DFT results

- NH2NH adsorbed on Mo(110) precovered with 1.1 PhEt per nm², 1.75 nm² cell, PhEt: ethylbenzene: optB88-vdW//rev-vdW-DF2 (remark: the same calculation in rev-vdW-DF2 missed its lab check on clean surfaces; the clean surface's cell may differ in width) ΔΔE_ads vs. clean surface (positive = weaker binding) 0.14 eV
- atomic O adsorbed on Ru(0001) precovered with 1.3 dmbd per nm², 1.59 nm² cell, dmbd: 2,3-dimethylbutadiene: rev-vdW-DF2 (remark: this method missed its lab check on clean surfaces; the clean surface's cell may differ in width) ΔΔE_ads vs. clean surface (positive = weaker binding) -0.06 eV